Calculated properties

MoPt<sub>3</sub> (Pmmn, no. 59), (100) in-plane biaxial strain of +0.8% / GGA-PBEsol / minimum optical phonon frequency ω<sub>min</sub> at the Γ point (imaginary modes negative) 86.69 cm^-1
AgLaZn<sub>2</sub> (R-3m, no. 166) / PET-OMat-S (machine-learned potential) (remark: doubtful: it relaxed to a cell whose proportions differ from the given one's by over 8%) / minimum optical phonon frequency ω<sub>min</sub> at the Γ point (imaginary modes negative) 57.19 cm^-1
L12 TiCo3 (Pm-3m), +1.5% biaxial strain in the (001) plane / r2SCAN meta-GGA (remark: doubtful) / minimum optical phonon frequency ω<sub>min</sub> at the Γ point (imaginary modes negative) 182.2 cm^-1
Au<sub>5</sub>V (P4/mmm, no. 123) / r2SCAN meta-GGA (remark: not the ground state; doubtful) / minimum optical phonon frequency ω<sub>min</sub> at the Γ point (imaginary modes negative) 32.64 cm^-1
Ge<sub>3</sub>PbSi (Imm2, no. 44), ε_[010] = -1.5%, uniaxial / GGA-PBEsol / minimum optical phonon frequency ω<sub>min</sub> at the Γ point (imaginary modes negative) 28.58 cm^-1
GeSi (P2<sub>1</sub>, no. 4), ε_[100] = -1%, uniaxial / GGA-PBEsol / minimum optical phonon frequency ω<sub>min</sub> at the Γ point (imaginary modes negative) 62.27 cm^-1 / mean electronic dielectric constant ε<sub>∞</sub> 28.81 / static refractive index n(0) averaged over directions 5.367
Ag2CuPbTe4 (I-42m) / r2SCAN meta-GGA / minimum optical phonon frequency ω<sub>min</sub> at the Γ point (imaginary modes negative) 38.17 cm^-1
La<sub>3</sub>RuZn<sub>2</sub> (P4/mmm, no. 123), (001) in-plane biaxial strain of -0.8% / HISS / minimum optical phonon frequency ω<sub>min</sub> at the Γ point (imaginary modes negative) 55.13 cm^-1
AgAl<sub>3</sub>Ti<sub>2</sub> (Cmmm, no. 65), (010) in-plane biaxial strain of +1.5% / PET-OMat-S (machine-learned potential) / minimum optical phonon frequency ω<sub>min</sub> at the Γ point (imaginary modes negative) 87.62 cm^-1
NaRhSe2 (R-3m) / MACE-MPA-0 (machine-learned potential) / minimum optical phonon frequency ω<sub>min</sub> at the Γ point (imaginary modes negative) 105.7 cm^-1
AsGa<sub>3</sub>InNP<sub>2</sub> (Pmm2, no. 25), (001) in-plane biaxial strain of -3% / MACE-MPA-0 (machine-learned potential) / minimum optical phonon frequency ω<sub>min</sub> at the Γ point (imaginary modes negative) 64.88 cm^-1
Ge<sub>2</sub>La<sub>2</sub>Se (R-3m, no. 166), +0.75% [0001]/[11-20] shear strain / PET-OMat-S (machine-learned potential) / minimum optical phonon frequency ω<sub>min</sub> at the Γ point (imaginary modes negative) 84.13 cm^-1
CaRu2Ge2 (I4/mmm) / N12 / minimum optical phonon frequency ω<sub>min</sub> at the Γ point (imaginary modes negative) 140.2 cm^-1
HfNiS<sub>4</sub>Zr (Cm, no. 8), (001) in-plane biaxial strain of -1% / GGA-PBEsol / minimum optical phonon frequency ω<sub>min</sub> at the Γ point (imaginary modes negative) 99.73 cm^-1
SnGe3Se3Te (Pm), -2.4% biaxial strain in the (001) plane, other dimensions held / rVV10 / minimum optical phonon frequency ω<sub>min</sub> at the Γ point (imaginary modes negative) 29.48 cm^-1
barium fluorosilicate (Fm-3m, no. 225) / r2SCAN meta-GGA / minimum optical phonon frequency ω<sub>min</sub> at the Γ point (imaginary modes negative) -30.81 cm^-1 / mean electronic dielectric constant ε<sub>∞</sub> 1.747 / static refractive index n(0) averaged over directions 1.322 / n<sub>e</sub> − n<sub>o</sub> 0.000
HgSe<sub>2</sub>Te<sub>2</sub>Zn<sub>3</sub> (P3m1, no. 156), uniaxial strain ∥ [11-20]: +3%, transverse dimensions constant / N12 / minimum optical phonon frequency ω<sub>min</sub> at the Γ point (imaginary modes negative) 24.47 cm^-1
magnesium niobate (C2/m, no. 12), in the unit cell of MgV<sub>2</sub>O<sub>6</sub> / MACE-MPA-0 (machine-learned potential) / minimum optical phonon frequency ω<sub>min</sub> at the Γ point (imaginary modes negative) 85.37 cm^-1
rubidium hexachloroplumbate (P-3m1, no. 164) / r2SCAN meta-GGA / minimum optical phonon frequency ω<sub>min</sub> at the Γ point (imaginary modes negative) 14.72 cm^-1
cubic calcium zirconate (Pm-3m, no. 221) / HSE06 hybrid DFT / minimum optical phonon frequency ω<sub>min</sub> at the Γ point (imaginary modes negative) -168.0 cm^-1
Cu<sub>2</sub>Si (Fm-3m, no. 225), in the unit cell of Cu<sub>2</sub>Ge / HSE06 hybrid DFT / minimum optical phonon frequency ω<sub>min</sub> at the Γ point (imaginary modes negative) 125.5 cm^-1
RuTa<sub>2</sub> (P4/mmm, no. 123) / SevenNet-l3i5 (machine-learned potential) / minimum optical phonon frequency ω<sub>min</sub> at the Γ point (imaginary modes negative) 29.23 cm^-1
Al<sub>2</sub>LiTi<sub>3</sub> (Cmmm, no. 65) / GGA-PBEsol / minimum optical phonon frequency ω<sub>min</sub> at the Γ point (imaginary modes negative) 189.1 cm^-1 / dimensionless electron–phonon coupling λ<sub>el</sub>-ph 0.373 / mean free path l<sub>e</sub> of conduction electrons at 300 K 3.705 nm
OPb<sub>2</sub>SnSr (P4/mmm, no. 123), in the unit cell of Ba<sub>2</sub>SrSnO / DFT-LDA / minimum optical phonon frequency ω<sub>min</sub> at the Γ point (imaginary modes negative) -112.1 cm^-1